Mg6SiSn2 in Immm, (001) surface, 21.0 Å film by PBEsol → electron affinity 3.91 eV
SrBiS2F, sheet by SCAN → electron affinity 4.40 eV
ordered Sn0.5Ge0.5 in #216, (110) face, 8.6 Å film, hydrogen-capped by LDA → electron affinity 3.42 eV
AsPTe3, free-standing 2D crystal by r2SCAN → electron affinity 4.11 eV
rutile (TiO2), (100) face, 4.6 Å film by rSCAN → electron affinity 4.74 eV [lab value: TiO2 (rutile, P42/mnm): electron affinity = 4 eV (single crystal, vacuum-reduced n-type, derived using Au work function 4.9 eV, Au Schottky barrier height)]
CdS, (11-20) slab, about 8 Å thick, with Te for the outermost S by HSE06@PBE → electron affinity 3.66 eV
WSSe in #160, free-standing 2D crystal, 1 layer by HSE06@PBE (remark: doubtful) → electron affinity 2.90 eV
Zn2SSe in R3m, (11-20) surface, 4.0 Å film by WC → electron affinity 3.21 eV
SnGeSeTe in R3m, (11-20) surface, 8.4 Å film by HSE06@PBE → electron affinity 3.85 eV
1T-HfS2 in P-3m1, sheet, 2 layers by r2SCAN+rVV10 → electron affinity 5.19 eV
CuAlTe2 in #122, (110) face, 8.6 Å film by PBE → electron affinity 4.03 eV
MgSiO3 in C2/m, (001) surface, 22.1 Å film by PBEsol → electron affinity 3.28 eV
ordered MoSe1.5Te0.5, free-standing 2D crystal by PBEsol (remark: doubtful) → electron affinity 3.60 eV
HfO2 in #61, (001) face, 15.3 Å film by PBE → electron affinity 3.44 eV [lab value: HfO2 (phase not stated): electron affinity = 2.7 eV]
HfSSe in #8, free-standing 2D crystal, 2 layers by PBE (remark: doubtful) → electron affinity 5.21 eV
In3GaAs4 in Cm, (010) surface, 6.3 Å film by PBEsol → electron affinity 4.62 eV